DFT-r2SCAN predicts that SrLaCuSe3 [Pnma] has a bulk modulus of 56 GPa.
DFT-r2SCAN gives Ni12CuGe3 [P4/mmm] a bulk modulus of 211 GPa.